Calculated properties

| Formula | Space group | Method | Calculated E$_{g}$ [eV] |
|---|---|---|---|
| Zr2SbP | P63/mmc | r2SCAN | 0.0 |